Calculated properties

Formula & Functional & Remark & Thermochemical threshold energy at 0 K [eV] \\
\hline
gas-phase dissociative ionization e⁻ + BCl2(SMe) → BCl2 + SMe⁺ + 2 e⁻ & B2GP-PLYP-D3(BJ)//ωB97X-D3(BJ) & not checked against measurements & 13.52 \\